| compound | symmetry | system | method | result |
|---|---|---|---|---|
| LiH₂AlCO₅ | Imma | - | PBE+D3(BJ) | computed direct band gap 5.133 eV |
| Be₃MgO₄ | I-42m | -1.5% biaxial strain in the (100) plane | MACE-MPA-0 (machine-learned potential) | mean atomic volume 8.1 A^3/atom |